DFT results

| formula | space group | system | theory | remark | result | experiment |
|---|---|---|---|---|---|---|
| Ag5Cu2 | I4/mmm | - | r2SCAN | - | electronic density of states near the Fermi level (within about 0.4 eV) 0.270 states/eV per atom | - |
| scheelite LiYF4 | - | - | GW (G0W0@r2SCAN) | - | calculated largest energy gap near the Fermi level 11.72 eV; calculated energy separation between the highest filled and lowest empty states 11.72 eV | band gap 10.3 eV (scheelite, single crystal) |
| SrZn3 | Pmmn | (100) surface, 10.7 Å film | r2SCAN | - | γ_surf 0.86 J m-2 | - |
| TaW(010) surface | P-1 | 10.5 Å film | PBEsol | - | electronic density of states near the Fermi level (within about 0.2 eV) 0.815 states/eV per atom | - |
| Ba2Pd3As3 | Immm | - | r2SCAN | - | unit-cell edge length a 4.461 angstrom; unit-cell edge length b 4.517 angstrom; c 36.21 angstrom | - |
| Ag3SiF7 | Cm | Au substituting for Ag (3-fold site), 1 in 9 | MS1 | doubtful: it includes the strain energy of another functional's geometry | energy of substitution 1.26 eV | - |
| Fe2Co3 | - | (0001) film, about 8 Å thick ({111} on the underlying cubic axes), with Ni for the outermost Co | r2SCAN | - | electronic density of states near the Fermi level (within about 0.2 eV) 0.781 states/eV per atom; DOS spin polarization near EF -62.83 %; highest spin moment of any atom 3.037 Bohr magnetons | - |
| RuPt4Pd | P4/mmm | - | PBEsol | - | electronic density of states near the Fermi level (within about 0.4 eV) 1.302 states/eV per atom | - |
| AgAlTe2 | I-42d | platinum-on-silver substitution, 1 in 8 | rMS-RPBEl | - | cell spin magnetic moment 1 Bohr magnetons; highest spin moment of any atom 0.371 Bohr magnetons | - |
| Pd5SnP | P4/mmm | Ge substituting for Sn, 1 in 4 | optB88-vdW | - | electronic density of states near the Fermi level (within about 0.4 eV) 0.410 states/eV per atom | - |
| LaGe2TaO8 | I-4 | indium-on-germanium substitution (site 1 of 2), 1 in 4 | r2SCAN | - | cell spin magnetic moment 1 Bohr magnetons; highest spin moment of any atom 0.602 Bohr magnetons | - |
| Ba2ScO4 | I4/mmm | (100) surface, 8.3 Å film | WC | - | electronic density of states near the Fermi level (within about 0.2 eV) 1.141 states/eV per atom | - |
| Sr2AgCu3P4 | P-4m2 | neutral silver-on-phosphorus antisite (site 1 of 3), 30-atom cell | HSE06 | - | electronic density of states near the Fermi level (within about 0.4 eV) 0.249 states/eV per atom | - |
| RuSn2 | I4/mcm | yttrium-on-ruthenium substitution, 1 in 8 | r2SCAN+SOC | doubtful: it includes the strain energy of another functional's geometry | energy of substitution -0.42 eV | - |
| CsVN2 | Fd-3m | - | MACE-MPA-0 (machine-learned potential) | - | isotropic shear modulus μ (Hill approximation) 28.83 GPa; isotropic Young's modulus in the Voigt–Reuss–Hill (VRH) scheme 78.95 GPa; Poisson's ratio (Voigt–Reuss–Hill average) 0.369; speed of sound (longitudinal, polycrystalline) 5.410 km/s; aggregate shear-wave velocity VS 2.463 km/s; ΘD (elastic) 312.5 K | - |
| BaAuGa2(001) surface | Cmcm | 3.6 Å film | HSE06 | - | electronic density of states near the Fermi level (within about 0.2 eV) 0.836 states/eV per atom | - |
| RuAl6Si2 | P31m | neutral aluminum-on-silicon antisite, 27-atom cell, from the pure elements | HSE06 | doubtful: it includes the strain energy of another functional's geometry | formation energy 0.48 eV | - |
| YFBr2 | - | neutral bromine vacancy in a sheet, 36-atom cell | HSE06 | doubtful | conduction band minimum below the vacuum level 3.23 eV | - |
| Pt6Cu5Al(010) surface | Cmmm | 17.6 Å film | PBEsol | - | electronic density of states near the Fermi level (within about 0.2 eV) 0.547 states/eV per atom | - |
| BaMgAsH(11-20) surface | P3m1 | 9.0 Å film | HISS | - | calculated bandgap energy 2.61 eV | - |
| TiFeIrGa(110) surface | F-43m | 10.5 Å film | vdW-DF2 | doubtful: it includes the strain energy of another functional's geometry | γ_surf 1.56 J m-2 | - |
| Mo2AlC | R3m | manganese-on-molybdenum substitution (site 2 of 2), 1 in 14 | r2SCAN+rVV10 | - | energy of substitution -0.05 eV | - |
| Ag3Cu2 | P4mm | - | r2SCAN | - | unit-cell edge length a 2.868 angstrom; c 18.21 angstrom; crystal density 9.994 g cm⁻³; avg. NN distance rNN 2.674 angstrom; minimum interatomic distance 2.465 angstrom | - |
| NbVC | C2/m | neutral V-on-Nb antisite, 36-atom cell | HSE06 | - | electronic density of states near the Fermi level (within about 0.4 eV) 0.333 states/eV per atom | - |